First-principles data

Formula & Symmetry & Method & Bulk modulus K [GPa] \\
\hline
NbPd6Bi & P4/mmm & r²SCAN & 160 \\
nickel iridium silicide Ni$_{3}$IrSi$_{2}$ & Pmc2$_{1}$, #26 & r²SCAN & 239 \\